First-principles data

At the GGA-PBEsol level, Sr2MgO2ClBr (space group I4mm, tetragonal) shows an ε(0) of 10.2.
At the WC level, double perovskite K2LiAlH6 (+1.6% biaxial strain in the (001) plane, other dimensions held) shows a calculated bandgap of 2.29 eV.
According to r2SCAN meta-GGA, the Ti-Mo-Au compound Ti2MoAu (space group Fm-3m, cubic) has a calculated bandgap of 0.00 eV.
According to GGA-PBEsol, BaHBr2 (space group P2/m, monoclinic) has a volume per atom of 27.7 Å^3/atom.